Computed values

compound	system	method	remark	surface stress along the cell's 5.01 Å edge (positive if tensile) [N/m]	surface stress perpendicular to the cell's 5.01 Å edge (positive if tensile) [N/m]	magnitude of the shear surface stress along the cell's 5.01 Å edge [N/m]
polar o-phase (Pca21) HfO2 (001) film with 3 layers of metal ions and vacuum on both sides	polar axis c, with 1 × (OH⁻ added on the positive face and H⁺ added on the negative face) per 26 Å² cell	r²SCAN+rVV10	not checked against measurements	1.74	-0.68	1.76